* ZnIn2S2Se2 [P1], iodine-on-selenium substitution (site 2 of 2), 1 of 10 replaced: LDA (remark: doubtful: it includes the strain energy of another functional's geometry) ΔE_sub 0.9 eV
* (11-20)-oriented MnFeNi2 surface [R3m], 7.3 Å thick film: HSE06 (remark: doubtful: the result may owe much to the strain of another method's geometry) work function φ 4.0 eV
* B6As5Sb [Pm]: GFN1-xTB (tight binding) calculated maximum gap around the Fermi energy 0.942 eV, calculated HOMO-LUMO energy gap ΔEHL 0.942 eV
* Cu4SiGe [Imma]: r2SCAN volume per atom 13 A^3/atom
* (110)-oriented La2AgCu surface [P4/mmm], 5.2 Å thick film: PBEsol surface energy 0.9 J/m^2
* AgCoF4 [Cmmm], (010) surface, 3.6 Å film: PBEsol+SOC (remark: not the ground state) net magnetic moment μ 0.7 Bohr magnetons per atom
* YScRhPt [P4mm], (110) surface, 7.0 Å film: r2SCAN (remark: doubtful) N(E) within ~0.2 eV of EF 0.654 states/eV per atom
* Zr4SiGe7 [Cm]: PBEsol volume per atom 18 A^3/atom
* Sn3Ge2Se10 [P-1], neutral tin self-interstitial, 30 atoms per supercell: HSE06+D3(BJ) calculated HOMO-LUMO energy gap ΔEHL 0.000 eV
* (100)-oriented HfAgZn surface [I4mm], 7.6 Å thick film: mBEEF calculated bandgap energy 0.0 eV
* (010)-oriented CsRbPb2Bi2 surface [Imm2], 10.5 Å thick film: HSE06 average nearest-neighbor distance 3.386 Å, film thickness t from the outermost nuclear positions 10.43 Å, min. internuclear distance 3.028 Å
* CaZrMn4Si4 [P4/mmm], lead-on-silicon substitution (site 2 of 2), 1 of 16 replaced: r2SCAN (remark: doubtful: the average over energy may be far from the value at the Fermi level itself, and can even change the other way) spin polarisation near the Fermi level -28.05 %
* Sc4CdZnO8 [F-43m], neutral vacant oxygen site (next to 3 Sc and 1 Zn), 28 atoms per supercell: PBEsol calculated maximum gap around the Fermi energy 1.898 eV, calculated HOMO-LUMO energy gap ΔEHL 1.898 eV
* BaCa2ZnSe4 [Cmcm], lutetium-on-barium substitution, 25% Lu doping: PBEsol (remark: doubtful) M_tot per cell 0.102 μ_B, maximum atom-resolved spin moment 0.007 μ_B
* In3GaTe3S [Cm], neutral gallium-on-sulfur antisite, 32 atoms per supercell: HSE06 calculated HOMO-LUMO energy gap ΔEHL 0.000 eV
* Rb2SiH5F [I4mm], neutral vacant hydrogen site (site 1 of 2), 36-atom cell, μi = μi(pure element): SOGGA E_form 1.5 eV
* BaCuGa2 [Cmcm]: AM05+U N(E) within ~0.4 eV of EF 0.450 states/eV per atom
* LaAu6 [C2/c], neutral lanthanum-on-gold antisite (site 2 of 3), supercell of 28 atoms, under gold-rich conditions: LDA (remark: doubtful: it includes the strain energy of another functional's geometry) E_form 1.4 eV
* Sn5Ge2Si3 [Imm2], neutral vacant germanium site (site 1 of 2), 30 atoms per supercell: PBEsol N(E) within ~0.4 eV of EF 0.248 states/eV per atom
* Ba2Ga7Sn [P-4m2], neutral vacant barium site, 30-atom cell, μi = μi(pure element): MACE-MPA-0 (machine-learned potential) E_form 2.7 eV
* In7AsSb6 [Cm], Cd substituting for In (site 7 of 7), 1 in 21: LDA N(E) within ~0.4 eV of EF 0.147 states/eV per atom
* TaW2Mo [Fm-3m], neutral Mo vacancy, 32-atom cell, from the pure elements: PBEsol E_form 5.1 eV
* TiNbC [R3m], neutral vacant titanium site (site 1 of 2), 24-atom cell, μi = μi(pure element): MACE-MPA-0 (machine-learned potential) E_form 4.1 eV
* Ga6Al2Se5S3 [P3m1], tellurium-on-sulfur substitution (site 2 of 3), 1 of 9 replaced: RS-DDH calculated maximum gap around the Fermi energy 2.020 eV, calculated HOMO-LUMO energy gap ΔEHL 2.020 eV
* (10-10)-oriented Ti5Ta surface [P-62m], 13.0 Å thick film: PBEsol N(E) within ~0.2 eV of EF 1.567 states/eV per atom
* MgNi2In [P4/mmm], copper-on-magnesium substitution, 1 of 8 replaced: PBEsol N(E) within ~0.4 eV of EF 0.540 states/eV per atom
* Sr2Ca3Bi2O2 [P-4m2]: PBEsol polycrystalline P-wave velocity 4.054 km s⁻¹, S-wave velocity of the polycrystalline material 2.300 km s⁻¹, Debye temperature from elastic constants 258.4 K
* FeRu3Zn12 [Amm2]: PBEsol+DMFT largest long-lived d-shell local moment in the paramagnetic state 1.745 μ_B, largest equal-time local magnetic moment of any d shell 2.106 μ_B
* rutile germanium oxide, tantalum-on-germanium substitution, 1 of 8 replaced: r2SCAN+D3(BJ)-ATM M_tot per cell 0.969 μ_B
* Nb5Ir4Zn [P4/mmm], neutral Ir vacancy (site 2 of 2), 40-atom cell, from the pure elements: r2SCAN+SOC (remark: doubtful: it includes the strain energy of another functional's geometry) E_form 3.1 eV
* Y8IrZn2 [C2/m]: PET-OMat-S (machine-learned potential) lowest zone-centre optic mode frequency (negative when imaginary) 24.27 cm⁻¹
* In3Se [R-3m], phosphorus-on-selenium substitution, 1 of 7 replaced: r2SCAN a-axis lattice constant 3.987 Å, c-axis length 23.03 Å, average distance from the impurity site to the 6 nearest atoms 2.751 Å, ΔV_atom/V_atom -1.303 %